At the LAK on r2SCAN geometries level, an O atom (bonded to 2 In, 1 Ga and 1 Zn at 1.87 to 2.30 Å) in amorphous InGaZnO4 (cooled at 270 K/ps) (defect-free, quenched sample 4) (remark: such values missed their lab check; a learned potential made the glass; the sign means little, as η is near 1) shows a ¹⁷O quadrupole coupling C_Q (eQV_zz/h) of -1.04 MHz.
According to RPBE on r2SCAN geometries, the recoil ejection of SiCl from the surface of Si0.5Ge0.5(100)-(2×1), with one Cl on each dimer atom (kick along the outward normal to the group SiCl as a whole, which has 1 Si-Si and 2 Si-Ge bonds to the surface and whose Si lies 2.05 Å below the highest atom, 1.22 nm² cell at 0 K) (remark: not checked against measurements) has an unrelaxed removal energy of neutral SiCl (all atoms fixed) of 4.80 eV.
According to transition-state theory on rev-vdW-DF2//r2SCAN+rVV10, the reaction toluidine → C7H8N* + H* (by N-H scission; toluidine = p-toluidine) on clean Cu(111) (0.88 nm² slab cell, gas phase at 10 Pa) (remark: this method missed its lab check on sticking probabilities) has a log10 of the first-order rate constant for reaction of the adsorbed species, in s⁻¹, at 250 °C of 0.5.
According to PBE0-D3(BJ)/SMD//B3LYP-D4, the scission of the Si-N bond of Si(NHSiH<sub>3</sub>)<sub>2</sub>F-NHSiH<sub>3</sub> (a Si3N4 model cluster) by OH⁻ in aqueous solution (3 additional explicit H₂O, etchant at 1 mol L⁻¹, associative reaction path) (remark: this method missed its lab check) has a ΔG(separated reactants → reactant complex) at 25 °C of 28.5 kJ mol⁻¹, a Gibbs free energy difference ΔG at 25 °C of transition state 1 (Si-O formation accompanied by H transfer) with respect to the sum of the isolated reactants of 57.2 kJ mol⁻¹, a Gibbs free energy at 25 °C of adduct intermediate Int1 referenced to the infinitely separated reactants of -5.8 kJ mol⁻¹, a relative free energy at 25 °C of the adduct formed as the second intermediate, with the sum of the isolated reactants set to zero of 24.9 kJ mol⁻¹, a TS3 free energy vs. free reactants (H transfer with Si-N bond rupture, 25 °C) of 25.2 kJ mol⁻¹ and a G<sub>rel</sub> of the product complex (25 °C, reference: infinitely separated reactants) of -31.9 kJ mol⁻¹.